Calculated properties

Formula; Space group; Case; Functional; Remark; Result; lab value
Bi3S2SbSe4; Pm; -; r²SCAN+D3(BJ); -; mean atomic volume 27.6 Å³/atom; -
Y3Ru2Al9; Immm; Ga substituting for Al (8-fold site), 1 in 18; LDA; -; density of states within about 0.4 eV of the Fermi energy 0.420 states/eV per atom; -
ordered YPt2In0.5Al0.5; P-3m1; (10-10)-oriented surface, 3.8 Å thick layer; HSE06; -; theoretical band-gap energy 0.00 eV; -
GaMg4Zn; -; (110) film, around 12 Å in thickness; r²SCAN-L; doubtful; density of states within about 0.2 eV of the Fermi energy 0.466 states/eV per atom; -
Co12P7Zr2; P-6; point defect Sc_Zr (18-fold site), 1 in every 4 substituted; optPBE-vdW; -; "density of states within about 0.4 eV of the Fermi energy 0.745 states/eV per atom; spin polarization near the Fermi level -15.56 %; cell spin magnetic moment 9.967 μB; maximum local spin moment 0.745 μB"; -
InSbTe2; P4/mmm; neutral Sb-on-In antisite, 32-atom cell, from the pure elements; HSE06; doubtful: it includes the strain energy of another functional's geometry; E_f 0.92 eV; -
Ge2Ni2Pd4Si; Amm2; -; r²SCAN+rVV10; -; density of states within about 0.4 eV of the Fermi energy 0.263 states/eV per atom; -
ordered Cd0.5Zn0.5In2O4; R3m; point defect H_i (q = 0), periodic cell with 28 atoms; r2SCAN; -; largest displacement of a host atom 0.411 Å; -
RhCo4; I4/mmm; (001) surface, 8.7 Å film; PBEsol; -; workfunction 4.60 eV; -
chromium diphosphide; -; (100) film, thickness ≈ 7 Å, W substituted for the outermost Cr; PBEsol+SOC; -; density of states within about 0.2 eV of the Fermi energy 0.554 states/eV per atom; -
HfZrS2Se2; C2/m; sheet, 5 layers; r²SCAN+rVV10; -; directionally averaged hole effective mass (harmonic mean) 0.233 m0; -
ordered Hf0.5Ti0.5WO4; Cmm2; point defect H_O (site 1 of 4), 6.25% H-doped; PBEsol; -; density of states within about 0.4 eV of the Fermi energy 0.391 states/eV per atom; -
HfMn2Nb; P4/mmm; (110)-oriented surface, 6.5 Å thick layer; LDA; -; workfunction 4.63 eV; -
cesium hexafluorosilicate; Fm-3m; -; PBEsol; -; m_e* 0.50 m0; -
Ca5Pt2; C2/c; (001)-oriented surface, 11.2 Å thick layer; HSE06; -; theoretical band-gap energy 0.00 eV; -
NiAs-type barium oxide; P63/mmc; (11-20)-oriented surface, 11.2 Å thick layer; r²SCAN+rVV10; -; electron affinity χ 0.70 eV; BaO (Fm-3m): electron affinity = 1 eV (single crystal, approximate value, optical)
Cu2Hf3Rh; P4/mmm; (110)-oriented surface, 9.2 Å thick layer; PET-OMAD-S (machine-learned potential); -; E_surf 1.64 J/m2; -
ordered W0.75Mo0.25S2; Pm; sheet, 2L; r²SCAN+D3(BJ); -; directionally averaged hole effective mass (harmonic mean) 0.959 m0; -
C4Nb2TiW; R3m; -; PET-OMAD-S (machine-learned potential); -; lowest ω_opt(Γ) (< 0 if imaginary) 78.77 cm-1; -
La3Ni8Sc; Cm; point defect V_Ni (q = 0) (site 1 of 4), periodic cell with 36 atoms; N12; -; density of states within about 0.4 eV of the Fermi energy 0.723 states/eV per atom; -
Rh8Ti; -; (110) film, ≈11-Å-thick layer, film plane {100} in the underlying cubic frame, outermost Rh exchanged for Pd; vdW-DF2; -; density of states within about 0.2 eV of the Fermi energy 1.073 states/eV per atom; -
F6In2Zr; C2/m; -; r2SCAN; -; directionally averaged hole effective mass (harmonic mean) 0.953 m0; -
Al2CuNiPt2; R3m; point defect H_i (q = 0), periodic cell with 24 atoms; HSE06; -; density of states within about 0.4 eV of the Fermi energy 0.305 states/eV per atom; -
MoNb4Ni; P4/mmm; -; HSE06; -; density of states within about 0.4 eV of the Fermi energy 0.762 states/eV per atom; -